Simulation summary

ωB97M-V//ωB97X-D3(BJ) predicts that gaseous RuF(NH2) (name: amidofluororuthenium) has a Ru 5s character of the excess-electron orbital in the relaxed anion of 52 %, a Ru 4d character of the excess-electron orbital in the relaxed anion of 42 % and an excess-electron orbital RMS radius (optimised anion) of 1.8 Å.
ωB97M-V//ωB97X-D3(BJ) predicts that gaseous RuO (name: ruthenium monoxide) has a Ru 5s character of the excess-electron orbital in the relaxed anion of 80 %, a Ru 4d character of the excess-electron orbital in the relaxed anion of 11 %, an added-electron orbital character not attributable to occupied free-atom shells (geometry-optimized anion) of 6 % and an excess-electron orbital RMS radius (optimised anion) of 2.2 Å.